Calculations on gaseous ZrF2(OH)⁻ (anion of: difluoro(hydroxo)zirconium) with ωB97M-V//ωB97X-D3(BJ) yield a 2S+1 (ground state) of 1.
Calculations on gaseous Ru(tfac)2 (tfac: trifluoroacetylacetonato) with ωB97M-V//PBE0-D3(BJ) yield a ground-state 2S+1 of 3.
Calculations on gaseous Cu(acac) (acac: acetylacetonato) with ωB97M-V//PBE0-D3(BJ) yield a ground-state 2S+1 of 1.
With ωB97M-V//ωB97X-D3(BJ), we obtain for gaseous Ta(NEt2) (name: (diethylamido)tantalum) a 2S+1 (ground state) of 3.
Calculations on gaseous Ru(CO)2(N2) (name: dicarbonyl(dinitrogen)ruthenium) with ωB97M-V//ωB97X-D3(BJ) yield a 2S+1 (ground state) of 1.
Calculations on gaseous V(OH)⁺ (cation of: hydroxovanadium) with ωB97M-V//ωB97X-D3(BJ) yield a 2S+1 (ground state) of 4.
With ωB97M-V//ωB97X-D3(BJ), we obtain for gaseous Ir(allyl)⁻ (anion of: (allyl)iridium) a 2S+1 (ground state) of 2.
With ωB97M-V//ωB97X-D3(BJ), we obtain for gaseous TaCl2(OMe) (name: dichloro(methoxo)tantalum) (remark: spin-contaminated) a 2S+1 (ground state) of 1.
Calculations on gaseous MnI(CO)5⁺ (cation of: pentacarbonyliodomanganese) with ωB97M-V//ωB97X-D3(BJ) yield a 2S+1 (ground state) of 2.
With ωB97M-V//ωB97X-D3(BJ), we obtain for gaseous Mo(EtCp)2H2⁻ (anion of: bis(ethylcyclopentadienyl)dihydridomolybdenum) (remark: the ion is at best metastable) a 2S+1 (ground state) of 2.
With ωB97M-V//ωB97X-D3(BJ), we obtain for gaseous RuOBr4⁻ (anion of: tetrabromooxoruthenium) a 2S+1 (ground state) of 2.
With ωB97M-V//PBE0-D3(BJ), we obtain for gaseous Ge(mmp)2 (mmp: 1-methoxy-2-methyl-2-propoxo) a ground-state 2S+1 of 1.